When CaFeSb2O6 (space group R3) is calculated with PET-OMat-S (machine-learned potential), the G_H is 35.37 GPa, the Young's modulus (Voigt–Reuss–Hill average) is 90.85 GPa, the elastic constant C11 is 167.8 GPa, the elastic constant C12 is 84.87 GPa, the elastic constant C13 is 45.80 GPa and the elastic constant C33 is 59.06 GPa.
When Li6AsSb (space group P-6m2) is calculated with PET-OMat-S+D3(BJ) (machine-learned potential), the E_f is -0.70 eV atom⁻¹.